According to DFT-r2SCAN, Y6Hf12Ga4N9 (space group C2/m) has a density of 10.13 g/cm³, an energy above competing phases of 29 meV/atom, a cohesive energy of 6.36 eV/atom and a states at Fermi level of 0.35 per eV per atom. According to DFT-r2SCAN, Y$_7$V$_8$O$_{24}$ (space group #8) has a density of 5.37 g/cm³, an energy above competing phases of 18 meV/atom and a cohesive energy of 6.69 eV/atom. At the r²SCAN+rVV10 level, Ge2NbOF7 (space group Pc) shows a density of 4.04 g/cm³, an energy above competing phases of 4 meV/atom and a cohesive energy of 4.88 eV/atom. According to DFT-r2SCAN, Mn$_4$Co$_5$Si$_4$ (space group #215) has a density of 6.36 g/cm³, an energy above competing phases of 210 meV/atom, a cohesive energy of 4.50 eV/atom and a states at Fermi level of 0.30 per eV per atom. According to DFT-r2SCAN, SrTaO$_3$ (space group #140) has a density of 8.04 g/cm³, an energy above competing phases of 73 meV/atom, a cohesive energy of 6.78 eV/atom and a states at Fermi level of 0.22 per eV per atom. At the DFT-PBEsol level, Y$_2$Ni$_2$S (space group #166) shows a density of 5.84 g/cm³, an energy above competing phases of 47 meV/atom and a states at Fermi level of 0.76 per eV per atom. According to DFT-r2SCAN, Zn$_3$Al$_3$O$_8$ (space group #166) has a density of 4.95 g/cm³, an energy above competing phases of 64 meV/atom, a cohesive energy of 5.17 eV/atom and a states at Fermi level of 0.14 per eV per atom. According to DFT-r2SCAN, Th$_2$N (space group #164) has a density of 11.78 g/cm³, an energy above competing phases of 38 meV/atom, a cohesive energy of 6.67 eV/atom and a states at Fermi level of 0.73 per eV per atom. At the DFT-r2SCAN level, ilmenite-type CaSnO$_3$ shows a density of 5.14 g/cm³, an energy above competing phases of 13 meV/atom and a cohesive energy of 5.26 eV/atom. In the lab, CaSnO3 (perovskite type, Pnma) shows a density of 5.572 g/cm³ (X-ray cell volume). According to DFT-r2SCAN, LaPd$_5$ (space group #191) has a density of 10.08 g/cm³, an energy above competing phases of -36 meV/atom, a cohesive energy of 4.67 eV/atom and a states at Fermi level of 0.99 per eV per atom. According to r²SCAN+rVV10, RbKCuVSe$_4$ (space group #22) has a density of 4.16 g/cm³, an energy above competing phases of 2 meV/atom and a cohesive energy of 3.76 eV/atom. According to r²SCAN+rVV10, AsS$_2$ (space group #20) has a density of 2.90 g/cm³, an energy above competing phases of 159 meV/atom and a cohesive energy of 3.06 eV/atom. According to DFT-r2SCAN, Sc$_5$AlN$_6$ (space group #12) has a density of 4.26 g/cm³, an energy above competing phases of 103 meV/atom and a cohesive energy of 6.36 eV/atom. According to HSEsol, SrCu$_{15}$ZnGa$_8$Al$_7$Te$_{32}$ (space group #1) has a density of 5.67 g/cm³ and an energy above competing phases of 33 meV/atom. According to DFT-r2SCAN, Ta$_3$Ru$_{12}$Ga$_{10}$Ge (space group #65) has a density of 11.45 g/cm³, an energy above competing phases of 24 meV/atom and a states at Fermi level of 0.21 per eV per atom. According to DFT-r2SCAN, AgInSnSeS$_3$ (space group #46) has a density of 5.23 g/cm³, an energy above competing phases of 3 meV/atom and a cohesive energy of 3.39 eV/atom. According to DFT-r2SCAN, half-Heusler TiCoSb has a density of 7.57 g/cm³, an energy above competing phases of -280 meV/atom and a cohesive energy of 4.64 eV/atom. According to r²SCAN+rVV10, Cs$_2$CaAt$_2$I$_2$ (space group #139) has a density of 4.56 g/cm³ and an energy above competing phases of 20 meV/atom. According to DFT-r2SCAN, BaPdS$_2$ (space group #63) has a density of 4.94 g/cm³, an energy above competing phases of 6 meV/atom and a cohesive energy of 4.44 eV/atom. According to DFT-r2SCAN, Li$_3$Ta$_8$Ir$_8$Al$_3$Sn$_3$Ge$_2$ (space group #160) has a density of 13.00 g/cm³, an energy above competing phases of 15 meV/atom and a cohesive energy of 6.37 eV/atom. At the DFT-r2SCAN level, EuCo$_5$ (space group #63) shows a density of 8.25 g/cm³, an energy above competing phases of 57 meV/atom, a cohesive energy of 4.25 eV/atom and a states at Fermi level of 0.51 per eV per atom. According to DFT-r2SCAN, Al$_2$TeO$_6$ (space group #60) has a density of 5.40 g/cm³, an energy above competing phases of 35 meV/atom and a cohesive energy of 5.29 eV/atom. At the DFT-r2SCAN level, Ti$_6$C$_5$O (space group #123) shows a density of 4.99 g/cm³, an energy above competing phases of 45 meV/atom, a cohesive energy of 7.05 eV/atom and a states at Fermi level of 0.22 per eV per atom. According to DFT-r2SCAN, Ba$_4$Mg$_4$SbAs$_3$F$_4$ (space group #99) has a density of 4.63 g/cm³, an energy above competing phases of 7 meV/atom and a cohesive energy of 4.13 eV/atom. At the DFT-r2SCAN level, K$_3$PtO$_4$ (space group #123) shows a density of 4.43 g/cm³, an energy above competing phases of 53 meV/atom and a cohesive energy of 3.63 eV/atom. According to DFT-r2SCAN, Co$_2$FeAl (space group #123) has a density of 7.30 g/cm³, an energy above competing phases of 34 meV/atom and a states at Fermi level of 0.22 per eV per atom. At the r²SCAN+rVV10 level, LiC$_4$ (space group #166) shows a density of 2.49 g/cm³, an energy above competing phases of 118 meV/atom, a cohesive energy of 6.41 eV/atom and a states at Fermi level of 0.16 per eV per atom. According to DFT-r2SCAN, Er$_3$Ru$_2$GaGe$_2$ (space group #12) has a density of 9.77 g/cm³ and a states at Fermi level of 0.58 per eV per atom. According to r²SCAN+rVV10, Nd$_2$Zn$_2$I (space group #194) has a density of 6.82 g/cm³, an energy above competing phases of 32 meV/atom and a states at Fermi level of 0.61 per eV per atom. At the DFT-r2SCAN level, Rb$_2$CdO$_2$ (space group #14) shows a density of 5.05 g/cm³, an energy above competing phases of 15 meV/atom and a cohesive energy of 2.88 eV/atom. According to r²SCAN+rVV10, pyrite-type OsTe$_2$ has a density of 11.17 g/cm³, an energy above competing phases of 5 meV/atom and a cohesive energy of 4.62 eV/atom. According to r²SCAN+rVV10, TlAgCd$_2$S$_4$ (space group #17) has a density of 5.49 g/cm³, an energy above competing phases of 17 meV/atom and a cohesive energy of 3.05 eV/atom.